Computed values

At the r2SCAN level, Sr7Au3 intermetallic [P63mc] shows a compression modulus of 23 GPa.